First-principles data

HSE06+D3(BJ) run on orthorhombic InGaS2Se (#36), uniaxial strain ε = -0.75% along [010] finished: volume = 22.3 Å³/atom
PET-OMat-S (machine-learned potential) run on δ-Pd2Al3 (#164), biaxial ε∥ = -1%, (11-20) plane finished: volume = 16.1 Å³/atom